the tin oxide Sn2O3 [#148] (biaxially strained by +2.4% in the (0001) plane) was studied in LDA (remark: doubtful: it relaxed to a cell whose proportions differ from the given one's by over 8%), where its lowest optical phonon at the zone centre (negative if imaginary) equals 108.8 cm⁻¹.